DFT results

Within r2SCAN, YbSe2 [P4/nmm] is found to have a shear modulus of elasticity of 29.3 GPa, an E of 76.6 GPa, a Poisson ratio (ν) of 0.31, a calculated density of 8.06 g/cm^3, a bulk modulus of 64.1 GPa and a Ranganathan–Ostoja-Starzewski anisotropy index of 1.3.
Within r2SCAN, tetragonal As2MnNi7 [I4/mmm] is found to have a shear modulus of elasticity of 58.2 GPa, an E of 157 GPa, a Poisson ratio (ν) of 0.35, a calculated density of 8.24 g/cm^3, a bulk modulus of 169 GPa and a Ranganathan–Ostoja-Starzewski anisotropy index of 1.7.